DFT results

Task: estimate the HSE06 result for a silicon dangling bond back-bonded to one silicon and two germanium atoms near the interface of HfO2/SiO2 on Si0.75Ge0.25(001) biaxially strained to match silicon (lower Si0.75Ge0.25 (001) face against SiO2, interface 4, 0.6 Å into Si0.75Ge0.25) (remark: one site in one model; one charge is only metastable; this method failed its lab check on Si and SiC).
Answer: ε(+1/0) − E_VBM, Si0.75Ge0.25 -0.30 eV, conduction band minimum of Si0.75Ge0.25 minus the (+1/0) charge transition level 1.22 eV, thermodynamic transition level ε(+1/0) relative to the valence band maximum of amorphous HfO2 3.20 eV, trap depth below the conduction band of amorphous HfO2, +1/0 transition 2.36 eV, thermodynamic transition level ε(+1/0) relative to the valence band maximum of amorphous SiO2 3.77 eV and trap depth below the conduction band of amorphous SiO2, +1/0 transition 3.70 eV

Task: estimate the r²SCAN result for H interstitial near the interface of SiO2 and Si0.75Ge0.25(001) strained to Si (interface 1, 8.3 Å into the Si0.75Ge0.25, charge-dependent bonding: 1 Ge + 1 Si (q = +1), 1 Si (q = -1)) (remark: one site in one model; the same calculation in HSE06 missed its lab check).
Answer: ε(+1/-1) − E_VBM, Si0.75Ge0.25 0.25 eV